{"compound": "ScC2", "space_group": "C2/c, #15", "method": "GGA-PBEsol", "elastic Debye temperature [K]": 539.7}
{"compound": "CdHfNbC", "space_group": "P2/m, #10", "method": "HSE", "elastic Debye temperature [K]": 379.8}
{"compound": "Sr4SSe3", "space_group": "Cmmm", "system": "on the lattice of Ba4SSe3", "method": "GGA-PBEsol", "elastic Debye temperature [K]": 231.8}
{"compound": "Hf3Ta5N8", "space_group": "Amm2, #38", "method": "r²SCAN", "elastic Debye temperature [K]": 542.6}
{"compound": "In2Ge2O7", "space_group": "C2/m, #12", "system": "at 9 GPa", "method": "r²SCAN", "elastic Debye temperature [K]": 435.1}
{"compound": "AgCu", "space_group": "P4/mmm, #123", "method": "r²SCAN", "elastic Debye temperature [K]": 271.3}
{"compound": "Hg3Zn4Te7", "space_group": "Cm, #8", "method": "HSE", "elastic Debye temperature [K]": 184.4}
{"compound": "Rb2CaBr4", "space_group": "I4/mmm, #139", "method": "GGA-PBEsol", "elastic Debye temperature [K]": 146.9}
{"compound": "TaFe2B", "space_group": "Cmcm", "method": "MACE-MPA-0 (machine-learned potential)", "elastic Debye temperature [K]": 513.3}
{"compound": "RuPt6Ni", "space_group": "P4/mmm", "system": "on the lattice of RuIr6Ni", "method": "r²SCAN", "elastic Debye temperature [K]": 345.1}
{"compound": "Ag2AuAl", "space_group": "P4/mmm, #123", "method": "SOGGA", "elastic Debye temperature [K]": 232.2}
{"compound": "SrPtP6", "space_group": "C2/m", "method": "r²SCAN", "elastic Debye temperature [K]": 299.0}